one Cs atom on free-standing monolayer 1H-MoS2 with three empty S columns about one ring | HSE06+rVV10 on r2SCAN+rVV10 geometries (remark: not checked against measurements) | through-sheet diffusion barrier from where the atom lands: 5.20 eV
interstitial H near the interface of nitrided SiO2 on Si(110), 5.1 Å into the amorphous SiO2 from interface 2, bonded to 1 O at charge +1, bonded to 1 Si at charge -1, Fermi level at the VBM of Si, against H2 molecules | HISS (remark: one site in one model; not checked against measurements) | E_form(q = 0): 2.29 eV
diamond (carbon), magnesium substitutional neighboring a tin substitutional, charge -1, spin 1/2, about C1 symmetry, nucleus: C with 4 C at 1.47 to 1.57 Å, 2.38 Å from the atom with the most spin | r2SCAN on HSE06 geometries (remark: in a test radical the isotropic part was over 25% off the all-electron value) | A_iso(¹³C): 18.1 MHz | dipolar part of the ¹³C hyperfine interaction, (A∥ − A_iso)/2: 1.31 MHz
amorphous In-Ga-Zn-O (In:Ga:Zn = 2:3:1), O atom (neighbours Ga at 1.96 Å (which has 5 O), Zn at 2.06 Å (5 O), In at 2.11 Å (5 O), In at 2.32 Å (5 O); 2.42 Å from the defect) at an O vacancy (charge +2; the missing O was bonded to 2 In, 1 Ga and 1 Zn; nearest metals In at 2.1 Å, Ga at 2.2 Å, In at 2.3 Å, Zn at 2.6 Å and In at 3.2 Å), smeared by 1 eV, energy axis anchored to the peak position measured for ZnO | LAK with a full core hole on r2SCAN geometries (remark: not checked against measurements; a learned potential made the glass) | O K-edge XAS peak cross-section (1st of 2 peaks): 1.04 Mb | peak absorption cross section at the oxygen K edge (2nd peak out of 2): 0.70 Mb
amorphous In-Ga-Zn oxide (In:Ga:Zn = 1:2:1), O atom (bonded to 1 In and 2 Ga; 3.88 Å from the defect) at interstitial H (charge -1; as H on metal; nearest metals Zn at 1.6 Å, Zn at 1.8 Å, Zn at 2.9 Å, In at 3.3 Å and Ga at 3.5 Å) | r²SCAN (remark: such values missed their lab check; a learned potential made the glass; usually not the lowest form at this charge; includes a lasting rearrangement of the glass) | ¹⁷O quadrupole coupling constant (C_Q): 4.86 MHz | quadrupole asymmetry parameter η: 0.38
dissociation of adsorbed MoOCl4 into adsorbed MoCl4 and O on Si-precovered Mo(321) (5.4 Si atoms per nm²), in-plane cell area 1.11 nm² | RPBE//rev-vdW-DF2 (remark: the barrier may be too high, as the path starts above the reactants' lowest state; further bonds break past the saddle) | apparent activation energy relative to the gas-phase reactant: -1.62 eV
cubic GaAs (gallium arsenide) (space group F-43m), Zn interstitial at the Ga core of the perfect 60° dislocation, Burgers vector 1/2⟨110⟩, line along ⟨110⟩, glide plane (111), core structure: glide set, with a 5/7 ring and a single period, one defect per 16.0 Å of line | HSE06 on r2SCAN geometries (remark: the same calculation in r2SCAN missed its lab check in Si; the core shifts or is rebuilt, so it depends on the defects' spacing) | defect–dislocation binding energy at midgap EF, q = 0 at the core and q = +2 in the bulk, positive for attraction: 1.31 eV | binding energy to the dislocation in charge state 0 (positive = attractive): 1.52 eV
the reaction AlClI3* → AlI3* + Cl* on Al/Cu-terminated η2-CuAl(001) (axes b < c < a) | optB88-vdW//rev-vdW-DF2 (remark: the same calculation in rev-vdW-DF2 missed its lab check) | intrinsic activation energy of the surface step, from the adsorbed reactant: 0.01 eV
c-silicon, bismuth substitutional neighboring a silicon self-interstitial, charge 0, spin 1/2, about Cs symmetry, nucleus: Bi with 5 Si at 2.53 to 3.06 Å, part of the defect and with the most spin | HSE06 | atomic spin population (Voronoi partitioning): 0.396 electrons | PAW-sphere s spin population of the atom: 0.002 electrons | PAW-sphere p spin population of the atom: 0.245 electrons
monoclinic InGaZnO4 (IGZO) (space group P2/m), lithium incorporated on the zinc sublattice neighboring interstitial fluorine, ordered-cation model, N↑ − N↓ equivalent to 1 μB at q = -1 and 0 μB at q = -2 | HISS (remark: the pair isn't bound at some charges; such values missed their lab check) | classical (Franck-Condon) emission energy for radiative electron capture at charge -1: 0.36 eV | E_opt (vertical), electron photoionization to the conduction band from charge -2: 3.38 eV | vertical transition energy for radiative hole capture, initial charge state -2: 0.67 eV | vertical optical ionization energy, hole to the valence band, initial charge state -1: 3.69 eV
amorphous Ga2O3, Ga atom (bonded to 4 O; 3.63 Å from the defect) at an O vacancy (charge 0; the missing O was bonded to 2 Ga; nearest metals Ga at 1.4 Å, Ga at 1.6 Å, Ga at 2.7 Å, Ga at 3.6 Å and Ga at 3.6 Å) | r²SCAN (remark: not checked against measurements; a learned potential made the glass; with the core hole its sign may differ) | Ga 1s XPS binding energy shift (initial-state approximation) referenced to the mean of all Ga sites in the defect-free film: 0.56 eV | change in the atom's initial-state Ga 1s binding energy on introducing the defect: 0.05 eV
bare Al(111), Si atom (in Cl3Si; bonded to 3 Cl, and to Al of the surface) of the adsorbed product of the step SiCl4 → SiCl3* + Cl*, coverage 0.91 per nm² | PBEsol ΔSCF on r2SCAN+rVV10 geometries (remark: not checked against measurements; the product may have lower forms) | shift in Si 2p3/2 core ionisation energy (binding energy plus adsorbate-free surface work function) relative to silicon attached to 4 Cl in SiCl4 gas: -4.37 eV
the gas-phase ligand exchange Rh(hfac)(CO)2 + Al(CH3)2Cl → RhCl(CO)2 + Al(hfac)(CH3)2, hfac: hexafluoroacetylacetonate | transition-state theory with Eckart tunneling on PBE0-D3(BJ)//ωB97X-D3(BJ) (remark: not checked against measurements; overstated, as the saddle lies below the reactants) | common logarithm of the high-pressure limiting rate coefficient in cm³ molecule⁻¹ s⁻¹ at 100 °C: -10.8 | common logarithm of the high-pressure limiting rate coefficient in cm³ molecule⁻¹ s⁻¹ at 200 °C: -11.9 | common logarithm of the high-pressure limiting rate coefficient in cm³ molecule⁻¹ s⁻¹ at 300 °C: -12.6 | common logarithm of the high-pressure limiting rate coefficient in cm³ molecule⁻¹ s⁻¹ at 400 °C: -13.0
β-Si3N4(0001) slab terminated by 6.0 OH and 6.0 NH per square nanometer of surface, C atom (in C6H18HfN3; bonded to 3 H and N; one of 6 alike) of the adsorbed product of the step O-H* + Hf(NMe2)4 → O-Hf(NMe2)3* + HNMe2, adsorption density 0.67 nm⁻² | HSE06 ΔSCF on r2SCAN+rVV10 geometries (remark: not checked against measurements; the surface is metastable, as it has a lower form; the product may have lower forms) | C 1s binding-energy shift relative to gas-phase Hf(NMe2)4 (C bonded to 3 H and N), averaged over 8 atoms of this kind: 0.13 eV
e + GeF4(OH2) → H2O + GeF4+ + 2e (dissociative ionization, gas phase) | CCSD(T)//ωB97X-D3(BJ) (remark: not checked against measurements) | thermochemical threshold at 0 K: 15.32 eV
beta-silicon carbide, oxygen incorporated on the carbon sublattice neighboring a silicon monovacancy, lowest-energy configuration for each charge state | r²SCAN (remark: not checked against measurements) | lowest principal value of the elastic dipole tensor for q = +1, EF = E_VBM (positive = expansive): -4.6 eV | intermediate principal value of the elastic dipole tensor (positive = expansive) for charge state +1, Fermi level at the VBM: -1.9 eV | largest principal value of the elastic dipole tensor in charge state +1 with the Fermi level at the VBM (positive for lattice expansion): 7.1 eV